Simulation summary

We ran PBEsol on Mg2LaHgP3 in P63/mmc (+1.2% uniaxial strain along [11-20]) and found that its lattice constant a is 4.242 Å, its lattice constant c is 21.04 Å, its density ρ is 4.832 g/cm3, its average nearest-neighbor distance is 2.609 Å, its shortest La–X distance (X in the first shell) is 2.966 Å and its longest La bond length in the first coordination shell is 2.986 Å.

When LiNbO3-type ZnSnO3 in R3c (+0.75% uniaxial strain along [0001]) is calculated with HSE06, the calculated band gap is 3.10 eV. As measured, unstrained ZnSnO3 (R3c) has a band gap of 3.4 eV.

We ran PBEsol on K2CdGeS4 in C2 (cell parameters taken from K2CdSnS4) and found that its lowest ω_opt(Γ) (< 0 if imaginary) is 54.40 cm-1, its direction-averaged optical dielectric constant is 4.570 and its n_avg (long-wavelength limit, mean over directions) is 2.138.

When Pt4Se3S5 in P3m1 is calculated with optB88-vdW, the E_f is -0.47 eV atom⁻¹.

When the cobalt zinc silicide Co2Zn2Si in P-3m1 is calculated with HSE06, the elastic stiffness constant C33 is 251.9 GPa, the elastic stiffness constant C44 is 59.86 GPa, the Poisson's ratio (Hill) is 0.324, the polycrystalline P-wave velocity is 5.718 km s⁻¹, the transverse acoustic velocity v_T in polycrystalline form is 2.917 km s⁻¹ and the Debye temperature from elastic constants is 416.9 K.

When Ba2Ag2IBr5 in Cm is calculated with vdW-DF3-opt2 (remark: doubtful: it includes the strain energy of another functional's geometry), the E_f is -1.64 eV atom⁻¹.

We ran AM05 on LaAuGa2 in R-3m (+1.5% biaxial strain in the (0001) plane) and found that its cell volume per atom is 21.7 A^3/atom.

We ran LDA on Ga2Al3N5 in R3m (remark: doubtful: it includes the strain energy of another functional's geometry) and found that its E_f is -1.38 eV atom⁻¹.